Simulation summary

PBEsol+U gives the titanium manganese oxide TiMnO4 [I-4m2, #119] a computed ε(lowest unoccupied) − ε(highest occupied) of 0.198 eV.
HSE06 gives a neutral Hf-site vacancy in SnHf2GeO8 [C2/m, #12] (36-atom cell) a computed ε(lowest unoccupied) − ε(highest occupied) of 1.948 eV, a net μ_spin per cell of 4 μ_B and a largest on-site spin moment of 0.748 μ_B.